LDA predicts that Pd2ThH2(11-20) [P6/mmm] (thickness t = 9.2 Å) has a density of states within about 0.2 eV of the Fermi level of 0.485 states/eV per atom.